Sc<sub>4</sub>As<sub>3</sub>S in Cmmm; r²SCAN; formation energy: -1.75 eV per atom
Zr15N16 in P-1, interstitial Zn; r²SCAN (remark: with the framework broken); binding energy for single-Zn insertion: -0.63 eV